DFT results

compound	space group	case	method	remark	energy of dissociatively adsorbed CH4 with adjacent fragments, using the r²SCAN functional [eV]
Mn3Cd2O8	No. 12	(1 0 0) face	r2SCAN	on (100), C next to Cd, H to O	0.25